Calculated properties

SnVO3F (P21) by r²SCAN+rVV10 -> mass density 5.72 g/cm^3, decomposition energy (negative if stable) 46 meV per atom, energy of cohesion 5.41 eV/atom
D024 HfPt3 by r²SCAN -> mass density 19.70 g/cm^3, decomposition energy (negative if stable) -148 meV per atom, energy of cohesion 7.00 eV/atom, density of states at the Fermi energy 0.09 per eV per atom
orthorhombic CrIr (Pmma) by r²SCAN -> mass density 15.08 g/cm^3, energy of cohesion 5.56 eV/atom, density of states at the Fermi energy 0.526 per eV per atom
Ta5N3 (P63/mmc) by r²SCAN -> mass density 15.40 g/cm^3, decomposition energy (negative if stable) 202 meV per atom, energy of cohesion 7.68 eV/atom, density of states at the Fermi energy 0.50 per eV per atom
SrTl2 (P63/mmc) by r²SCAN -> mass density 8.74 g/cm^3, decomposition energy (negative if stable) -48 meV per atom, energy of cohesion 2.43 eV/atom, density of states at the Fermi energy 0.18 per eV per atom
orthorhombic Be2N2OSi (Cmc21) by r²SCAN -> mass density 3.11 g/cm^3, decomposition energy (negative if stable) 34 meV per atom, energy of cohesion 6.01 eV/atom
monoclinic O6Ru2V (Pc) by r²SCAN+U -> mass density 6.30 g/cm^3, decomposition energy (negative if stable) 4 meV per atom, density of states at the Fermi energy 0.28 per eV per atom
hexagonal MnSb2Ti3Zr3 (P-62m) by r²SCAN -> mass density 6.64 g/cm^3, decomposition energy (negative if stable) 10 meV per atom, energy of cohesion 4.91 eV/atom, density of states at the Fermi energy 0.69 per eV per atom
tetragonal GeHf4O16Zr3 (P-4m2) by HSE06 -> mass density 8.37 g/cm^3
monoclinic Al2HfTe5 (C2/m) by r²SCAN+rVV10 -> mass density 5.59 g/cm^3, decomposition energy (negative if stable) 31 meV per atom, energy of cohesion 4.00 eV/atom
Zr2SiO6 (P2/c) by r²SCAN -> mass density 4.71 g/cm^3, energy of cohesion 7.17 eV/atom
monoclinic Bi2GeSe5 (P21/c) by r²SCAN+rVV10 -> mass density 6.20 g/cm^3, decomposition energy (negative if stable) 8 meV per atom, energy of cohesion 3.21 eV/atom
Mo2MnRu3Al2 (Pn-3m) by r²SCAN -> mass density 8.92 g/cm^3, decomposition energy (negative if stable) 135 meV per atom, energy of cohesion 5.38 eV/atom, density of states at the Fermi energy 0.51 per eV per atom
rhombohedral Au2Mn2O5 (R-3m) by r²SCAN+U -> mass density 8.47 g/cm^3, decomposition energy (negative if stable) 312 meV per atom, density of states at the Fermi energy 0.28 per eV per atom
rhombohedral FeMnO3 (R3) by r²SCAN -> mass density 5.30 g/cm^3, energy of cohesion 5.13 eV/atom, density of states at the Fermi energy 0.26 per eV per atom; vs measured: FeMnO3 (bixbyite, Ia-3): density 4.945 g/cm³
orthorhombic F2O4Ru2V (Pmn21) by r²SCAN+U -> mass density 5.94 g/cm^3, decomposition energy (negative if stable) 78 meV per atom, density of states at the Fermi energy 0.34 per eV per atom
NiScSe (Pnma) by r²SCAN+rVV10 -> mass density 6.66 g/cm^3, decomposition energy (negative if stable) 376 meV per atom, energy of cohesion 4.86 eV/atom, density of states at the Fermi energy 0.70 per eV per atom
trigonal Mg3N3Sc (P-31m) by r²SCAN -> mass density 3.10 g/cm^3, decomposition energy (negative if stable) 302 meV per atom, energy of cohesion 4.34 eV/atom
Mg3MoN4 (Pmn21) by r²SCAN -> mass density 3.65 g/cm^3, decomposition energy (negative if stable) -82 meV per atom, energy of cohesion 4.74 eV/atom
monoclinic Cu2FNbO4 (C2) by r²SCAN -> mass density 5.51 g/cm^3, decomposition energy (negative if stable) 89 meV per atom, energy of cohesion 5.15 eV/atom
trigonal OSZn2 (P3) by r²SCAN+rVV10 -> mass density 4.82 g/cm^3, decomposition energy (negative if stable) 46 meV per atom, energy of cohesion 3.60 eV/atom
orthorhombic AuNbSbTe4 (Pnma) by r²SCAN+rVV10 -> mass density 7.64 g/cm^3, decomposition energy (negative if stable) 40 meV per atom, energy of cohesion 3.61 eV/atom, density of states at the Fermi energy 0.23 per eV per atom
BaLaTiNbO6 (Fdd2) by PBEsol -> mass density 6.66 g/cm^3, decomposition energy (negative if stable) 64 meV per atom, density of states at the Fermi energy 0.34 per eV per atom
Co2P (Pnma) by PBEsol -> mass density 8.06 g/cm^3, density of states at the Fermi energy 1.00 per eV per atom; vs measured: density 7.55 g/cm³ (X-ray)
orthorhombic MnMoO4Sc (Imma) by r²SCAN+U -> mass density 4.97 g/cm^3
Pd5CuTe (P4/mmm) by r²SCAN -> mass density 10.45 g/cm^3, energy of cohesion 4.00 eV/atom, density of states at the Fermi energy 0.424 per eV per atom
CuCoVO4 (R3) by r²SCAN+U+rVV10 -> mass density 4.17 g/cm^3, decomposition energy (negative if stable) 46 meV per atom
tetragonal MnPt2 (I4/mmm) by r²SCAN -> mass density 16.62 g/cm^3, decomposition energy (negative if stable) 52 meV per atom, energy of cohesion 5.41 eV/atom, density of states at the Fermi energy 0.64 per eV per atom
triclinic AgCu2O4P (P-1) by r²SCAN+rVV10 -> mass density 5.84 g/cm^3, decomposition energy (negative if stable) 67 meV per atom, energy of cohesion 4.62 eV/atom, density of states at the Fermi energy 0.06 per eV per atom
monoclinic AuSe3Ti (C2/m), nonmagnetic calculation by r²SCAN+rVV10 -> mass density 6.58 g/cm^3, energy of cohesion 4.10 eV/atom
hexagonal NiRh2Sb3 (P63/mcm) by r²SCAN+rVV10 -> mass density 9.47 g/cm^3, decomposition energy (negative if stable) 40 meV per atom, energy of cohesion 4.56 eV/atom, density of states at the Fermi energy 0.47 per eV per atom
monoclinic B3Zr7 (P21/m) by r²SCAN -> mass density 6.35 g/cm^3, decomposition energy (negative if stable) 41 meV per atom, energy of cohesion 6.28 eV/atom, density of states at the Fermi energy 0.47 per eV per atom